Computed values

reaction RuO(dmpd)* → Ru(dmpd)* + O* on Ru(10-15), dmpd: 2,4-dimethylpentadienyl
functional: harmonic transition-state theory on r²SCAN+rVV10//rev-vdW-DF2
remark: the same calculation in rev-vdW-DF2 missed its lab check on barriers; the barrier may be too low, as DFT didn't follow the whole path
log10(k1/s⁻¹), forward step, T = 200 °C: 8.5
log10(k1/s⁻¹), forward step, T = 300 °C: 9.3
log10(k1/s⁻¹), forward step, T = 400 °C: 9.8
log10 of the reverse rate coefficient in s⁻¹ per surface site at 300 °C, for unit coverages of the reacting species: 3.6

CCCHCHCHCC* → CHCHCC* + CHCC* on Mo(110)
functional: harmonic transition-state theory on RPBE//rev-vdW-DF2
log10(k1/s⁻¹), forward step, T = 200 °C: 1.0
log10(k1/s⁻¹), forward step, T = 300 °C: 3.1
log10(k1/s⁻¹), forward step, T = 400 °C: 4.6
log10 of the reverse rate coefficient in s⁻¹ per surface site at 300 °C, for unit coverages of the reacting species: 1.3